Calculated properties

Compound	Symmetry	System	Theory	Result	experiment
Sc2Ga3N5	Pmn21, orthorhombic	-	r²SCAN	formation energy -1.2 eV atom⁻¹	-
PbFeO(BO3)	Pnma	-	r²SCAN+U+rVV10	elastic shear modulus 38 GPa; Young's modulus of elasticity 98 GPa	-
ZnB2O4	R-3, rhombohedral	-	HSE	net spin moment 0.0 Bohr magnetons per atom	-
Nb6Mn6BeSi4B	P-62m	-	r²SCAN	net spin moment 0.0 Bohr magnetons per atom	-
InTaO2	Pmm2	-	r²SCAN	formation energy -2.1 eV atom⁻¹	-
MgBe6C2N2	P-4m2, tetragonal	-	r²SCAN	elastic shear modulus 159 GPa; Young's modulus of elasticity 370 GPa	-
CaCo2AlSi2	Pmm2	-	r²SCAN	formation energy -0.4 eV atom⁻¹	-
Cr3Si-type Nb3Al	-	(1 0 0) surface	r²SCAN	E_vac − EF 3.8 eV	-
ScTiOsO6	P1	-	r²SCAN+U	maximum local moment m_max 1.26 μB; saturation magnetic polarisation Js 0.00 T; min(E_non-FM) − EFM -45 meV per magnetic atom	-
LiB3O5	P21, monoclinic	-	r²SCAN	calculated energy gap 8.8 eV	LiB3O5 (Pna21): optical gap = 8.0 eV (single crystal, absorption edge at 155 nm)
WNF	P-62m, hexagonal	-	r²SCAN	formation energy -1.2 eV atom⁻¹	-
Al2SiO5	Pnnm, orthorhombic	-	r²SCAN	ρ 3.15 g cm⁻³; formation energy with respect to competing phases -4 meV atom⁻¹; atomization energy per atom 6.46 eV atom⁻¹	density = 3.15 g/cm³ (andalusite, printed as specific gravity)
Cu2AgP2	Cmcm, orthorhombic	-	r²SCAN+rVV10	formation energy 0.2 eV atom⁻¹	-
SiCN2	Pmn21, orthorhombic	(1 1 0) surface	r²SCAN	E_surf 1.0 J m⁻²	-
Cu2OF2	Fddd	-	r²SCAN+rVV10	incompressibility 43 GPa	-
FeIr2Be	Fm-3m, cubic	-	r²SCAN	elastic shear modulus 129 GPa; Young's modulus of elasticity 334 GPa	-
Ni2Pd4CuAg	P4/mmm, tetragonal	double counting: fixed, bands: pbesol, kelvin: 600	PBEsol+DMFT at 600 K with a fixed double counting	share of the density of states projected onto magnetic ions at the poorer gap edge in dynamical mean-field theory (0 if there is no gap or a wide band sets it) 0.00 %	-
RbNiO2	I-42d, tetragonal	double counting: following, bands: pbesol, kelvin: 600	PBEsol+DMFT at 600 K	magnetic-ion contribution to the states at the poorer edge of that gap 39 %	-
Cu3AlO6	R-3m, rhombohedral	-	r²SCAN	net spin moment 0.0 Bohr magnetons per atom	-
La2BiS5	P-1, triclinic	-	r²SCAN+rVV10	calculated min. direct gap 0.99 eV	-
GdCu3O3	Pccn	-	r²SCAN	mean atomic volume 14 Å3/atom	-
Y2MgO4	Imm2, orthorhombic	-	r²SCAN	calculated energy gap 4.5 eV	-
SnTeSe	P21/m	-	HSE06 with spin-orbit coupling	HSE06 energy gap without minus with spin-orbit interaction 0.00 eV; Eg (HSE06, no SOC) 0.00 eV	-
CuInGe2P4	I-42m	-	r²SCAN+rVV10	ρ 4.55 g cm⁻³; formation energy with respect to competing phases 39 meV atom⁻¹; atomization energy per atom 3.79 eV atom⁻¹; total density of states (TDOS) at EF 0.02 per eV per atom	-